compound  case  theory  remark  log10 of the uptake rate on Ru(0001) over that on H-terminated SiC at 150 °C  log10 of the uptake rate on Ru(0001) over that on H-terminated SiC at 250 °C  log10 of the uptake rate on Ru(0001) over that on H-terminated SiC at 350 °C
bare Ru(0001) versus 4H-SiC(0001), with one H on each top Si atom  initial uptake of tricarbonyl(trimethylenemethane)ruthenium with no inhibitor, precursor partial pressure 10 Pa  transition-state theory on r2SCAN+rVV10 (no better than guessing on published processes)  this method missed its lab check on sticking probabilities; first steps on ideal surfaces, not a film's selectivity; this approach missed its lab check on selectivity; uptake on Ru(0001) may be too high  22.9  19.1  16.4